Calculated properties

Na3TeH [Pm-3m]
functional: PBEsol
v_L (polycrystal): 4.015 km/s
aggregate shear-wave velocity V_S: 2.457 km/s
Debye characteristic temperature from elastic data: 293.5 K

orthorhombic Co-Ni compound Co₄Ni₃ [Immm]
functional: PBEsol
v_L (polycrystal): 6.491 km/s
aggregate shear-wave velocity V_S: 3.557 km/s
Debye characteristic temperature from elastic data: 541.0 K

orthorhombic SnTi₈GeN₄O₂ [Imm2]
functional: PBEsol
v_L (polycrystal): 7.554 km/s
aggregate shear-wave velocity V_S: 4.237 km/s
Debye characteristic temperature from elastic data: 623.6 K

triclinic Ga₂AlZn₃Au₃Ti₃ [P1̄]
functional: PBEsol
v_L (polycrystal): 4.697 km/s
aggregate shear-wave velocity V_S: 2.506 km/s
Debye characteristic temperature from elastic data: 335.4 K

Sc2PdAg [Fm-3m]
functional: PET-OMAD-S (machine-learned potential)
v_L (polycrystal): 4.617 km/s
aggregate shear-wave velocity V_S: 2.243 km/s
Debye characteristic temperature from elastic data: 284.9 K

monoclinic Mo-W-Al compound MoW₄Al [C2/m]
functional: PBEsol
v_L (polycrystal): 5.254 km/s
aggregate shear-wave velocity V_S: 2.795 km/s
Debye characteristic temperature from elastic data: 373.2 K

Ti5TaCo6 [Cmmm]
functional: PBEsol
v_L (polycrystal): 5.499 km/s
aggregate shear-wave velocity V_S: 2.434 km/s
Debye characteristic temperature from elastic data: 348.4 K

cubic Sc-Rh-Cu-Al compound ScRhCuAl [F4̄3m]
functional: SevenNet-0 (machine-learned potential)
v_L (polycrystal): 4.948 km/s
aggregate shear-wave velocity V_S: 1.522 km/s
Debye characteristic temperature from elastic data: 208.7 K

Fe7Co [Fmmm]
functional: PBEsol
remark: doubtful
v_L (polycrystal): 6.937 km/s
aggregate shear-wave velocity V_S: 4.201 km/s
Debye characteristic temperature from elastic data: 639.1 K

orthorhombic Mo-Ir-Rh-Ga compound MoIr₅RhGa [Pmmm]
functional: HSE06
v_L (polycrystal): 5.684 km/s
aggregate shear-wave velocity V_S: 3.243 km/s
Debye characteristic temperature from elastic data: 444.8 K

orthorhombic Ni₄Yb₂AsP₃ [Amm2]
functional: PBEsol
remark: doubtful: it relaxed to a cell whose proportions differ from the given one's by over 8%
v_L (polycrystal): 5.125 km/s
aggregate shear-wave velocity V_S: 2.825 km/s
Debye characteristic temperature from elastic data: 389.4 K

cubic Pd-In compound Pd₃In [Pm3̄m]
functional: PET-OMAD-S (machine-learned potential)
v_L (polycrystal): 4.306 km/s
aggregate shear-wave velocity V_S: 1.926 km/s
Debye characteristic temperature from elastic data: 258.6 K